MnO2Sr (Cmc21) by r2SCAN meta-GGA -> mass density 4.99 g/cm^3, ΔE vs. competing phases 96 meV atom⁻¹, cohesive energy Ec 5.07 eV atom⁻¹
As3NbNi2 (Pnma) by r²SCAN+rVV10 -> formation energy -0.4 eV atom⁻¹